Compound; System; Theory; Remark; Shortest Si–Co bond length [angstrom]; Maximum bond distance r_max(Si–Co) [angstrom]; Smallest bond length d(Si–Si) [angstrom]; Longest Si–Si bond [angstrom]; Surface–adsorbate Si–Cl bond length [angstrom]
(111)-oriented CoSi₂ with a bare surface ending in the atomic planes Si, Co, Si; "surface Si atom (bonded to 3 Co and 3 Si, and to Cl of the adsorbate; 0.1 Å below the adsorbate-free surface's top heavy atom) beside reacted AlMe2Cl (split into CH3AlCl (on Co and Si) and CH3 (on Si)), coverage 0.91 per nm²"; r2SCAN+rVV10; other products may be lower; 2.24; 2.27; 2.57; 2.58; 2.38